Calculated properties

| formula | system | method | remark | log₁₀ of the net reaction rate per surface site (s⁻¹) at 150 °C, side reactions ignored | log₁₀ of the net reaction rate per surface site (s⁻¹) at 250 °C, side reactions ignored | log₁₀ of the net reaction rate per surface site (s⁻¹) at 350 °C, side reactions ignored | log₁₀ of the net reaction rate per surface site (s⁻¹) at 450 °C, side reactions ignored |
|---|---|---|---|---|---|---|---|
| methylated amorphous SiO2 with 2.8 Si-CH3/nm² and 1.4 OH/nm² (model of SiOCH) | reaction OH* + tBuCOOH → O2CtBu* + H2O (tBuCOOH = pivalic acid), lateral cell area 1.45 nm², under 10 Pa of gas | transition-state theory on HSE06-D3(BJ)//r2SCAN+rVV10 | r2SCAN+rVV10 missed its lab check on sticking probabilities; one patch of a glass that a learned potential made; the slab may have a lower form | -4.1 | -3.6 | -3.2 | -2.9 |